Calculated properties

compound	symmetry	system	experimental value	method	result
Mo3Ru	Pm-3n, No. 223	-	-	DFT-r2SCAN	vF (rms) 3.85 10⁵ m/s; a-axis plasma frequency 5.04 eV; plasma frequency along the b axis 5.04 eV; c-axis plasma frequency 5.04 eV
chalcopyrite BeSnAs2	-	-	-	a model fitted to full electron-phonon transport (PBEsol, on bands fitted to HSE06's, with spin-orbit coupling)	optimal orientation-averaged p-type S²σ from a model fitted to full e-ph matrix elements 21 μW/(cm K²); peak directionally averaged thermoelectric power factor for electrons, predicted by a model fit to full matrix elements 20 μW/(cm K²)
LiSrTl4	Cmcm, No. 63	(010) surface	-	DFT-r2SCAN	vacuum work function 3.69 eV
Sn2Nb2O7	C2/m	-	Sn2Nb2O7 (pyrochlore, Fd-3m): band gap = 2.4 eV	DFT-r2SCAN	theoretical energy gap 1.92 eV
quadruple perovskite SrCu3Ru4O12	-	-	-	DFT-r2SCAN	incompressibility 234 GPa
La4P3Se	Cmmm	-	-	DFT-r2SCAN	enthalpy of formation -1.99 eV per atom
BiScO4	P21212, No. 18	(011) surface	-	DFT-r2SCAN	specific surface energy 1.05 J/m²
Co4Ir5	Immm, No. 71	(031) surface	-	DFT-r2SCAN	specific surface energy 2.34 J/m²